Compound  Space group  expt.  Functional  Result
barium vanadium sulfide (BaVS3)  Cmc21  BaVS3 (hexagonal, P63/mmc): density = 4.28 g/cm³ (X-ray diffraction)  r2SCAN+rVV10  density ρ 4.22 g cm⁻³; E_compound − E_competing phases 3 meV per atom; cohesion energy 4.96 eV per atom
Na3Tm5Ag2Te10  C2/m  -  HSEsol  heat of formation -1.3 eV per atom